VMn$_{2}$Si in P4/mmm, (001) in-plane biaxial strain of +3%, no out-of-plane cell relaxation by DFT (LDA) → magnetization M 0.20 μB per atom
Mn$_{5}$Fe$_{2}$Pt$_{3}$ in P4/mmm by OFR2 → magnetization M 1.91 μB per atom
Ba₂CuB₂O₆ in R3̄m, rhombohedral by DFT-r2SCAN → magnetization M 0.09 μB per atom
C$_{12}$H$_{12}$Br$_{2}$Cl$_{2}$CuN$_{2}$ in P$\bar{1}$, under biaxial strain of +1.5% in the (001) plane by rVV10 → magnetization M 0.03 μB per atom
H$_{2}$CoO$_{2}$, two-dimensional structure, two-up, one-down spin sequence by rev-vdW-DF2 → magnetization M 0.19 μB per atom
Heusler MnPd$_{2}$Sn by AM05 → magnetization M 1.04 μB per atom [experiment: saturation moment per atom = 1.06 μB (L21, spontaneous magnetisation at 4.2 or 5 K)]
Sc$_{4}$RhCo$_{2}$Hg in R$\bar{3}$m, under biaxial strain of +2.4% in the (0001) plane by HSE12 → magnetization M 0.35 μB per atom
MgWCo$_{4}$Ga$_{2}$ in P4/mmm by MS0 → magnetization M 0.41 μB per atom
hexagonal Laves phase Mn$_{2}$Co$_{3}$Ge in P6$_{3}$/mmc, under biaxial strain of -1% in the (11$\bar{2}$0) plane by DFT-r2SCAN → magnetization M 2.13 μB per atom
Co$_{3}$AgCu$_{4}$ in Cm by DFT-HSE06 (remark: doubtful: the cells may be in different spin or electronic states, so their differences needn't come from the stated change) → magnetization M 0.76 μB per atom
Zr$_{2}$VFe$_{3}$ in R$\bar{3}$m, moments aligned in the same direction by TM → magnetization M 0.30 μB per atom
PuS in P63/mmc, started as wurtzite by SOGGA → magnetization M 2.92 μB per atom
PbMnZnF6 in P312 by PBEsol+U → magnetization M 0.56 μB per atom
iron monoboride in Pnma, moments aligned in the same direction by PBEsol+SOC → magnetization M 0.55 μB per atom [experiment: FeB (Pnma): saturation moment per atom = 0.56 μB (extrapolated to 0 K)]
Co$_{2}$InAg$_{3}$Au$_{4}$ in Amm2 by HISS (remark: not the ground state) → magnetization M 0.49 μB per atom
Cu2Sb-type manganese aluminum germanide by DFT (LDA) → magnetization M 0.50 μB per atom [experiment: saturation moment per atom = 0.567 μB (Cu2Sb type, spontaneous moment)]
MnRu2As in P4/mmm, spins 120° spiral by rVV10 → magnetization M 0.00 μB per atom
MnFe$_{8}$Ni$_{3}$ in Pmmm, at p = 2.5 GPa by HSE03 → magnetization M 2.54 μB per atom
Fe2PdPtTe8 in C2/m, +2% biaxial strain in the (001) plane, other dimensions held by v2-sregTM → magnetization M 0.17 μB per atom
Zr4CrN5 in R-3m, +1.2% uniaxial strain along [0001] by DFT-PBEsol (remark: doubtful) → magnetization M 0.20 μB per atom
NbCo$_{2}$Sn in Fm$\bar{3}$m by rMGGAC → magnetization M 0.75 μB per atom [experiment: saturation moment per atom = 0.13 μB (L2_1)]
VSn$_{3}$S$_{7}$Se in P3m1, under biaxial strain of -1% in the (0001) plane by rVV10 → magnetization M 0.09 μB per atom
V$_{2}$S$_{3}$Se in P3m1, at the lattice parameters of Cr$_{2}$S$_{3}$Se by r2SCAN+D3(BJ) → magnetization M 0.31 μB per atom
chromium disulfide in C2/m, at the lattice parameters of TiS$_{2}$ by rev-vdW-DF2 → magnetization M 0.68 μB per atom